Computed values

O + Ti(CH3)Cl3 → OH + Ti(CH2)Cl3 (abstraction, gas phase) was studied in transition-state theory with Eckart tunneling on ωB97M-V//ωB97X-D3(BJ) (remark: not checked against measurements; a lower saddle may exist), where its log₁₀ reaction probability per collision (100 °C, high-pressure limit) equals -5.5, its log₁₀ reaction probability per collision (200 °C, high-pressure limit) equals -5.0, its log₁₀ reaction probability per collision (300 °C, high-pressure limit) equals -4.7 and its log₁₀ reaction probability per collision (400 °C, high-pressure limit) equals -4.4. An O atom (bonded to 4 Zn; 2.98 Å from the defect) at an O vacancy holding one H (charge -1; as H on metal; the missing O was bonded to 1 Ga and 2 Zn; nearest metals Zn at 1.4 Å, Ga at 1.6 Å, Zn at 2.3 Å, Zn at 3.2 Å and Zn at 3.3 Å) in amorphous Ga-Zn oxide (Ga:Zn = 1:2) was studied in r2SCAN (remark: not checked against measurements; a learned potential made the glass; metals trap two of the electrons, and in HSE06 such forms are almost never as stable as charge +1; without the cell's charged background, about 0.2 eV higher per unit of positive charge; with the core hole its sign may differ), where its initial-state chemical shift of the O 1s binding energy from its mean in the defect-free film equals -0.08 eV and its initial-state contribution to the O 1s binding energy shift, referenced to the same atom with no defect present equals -0.05 eV.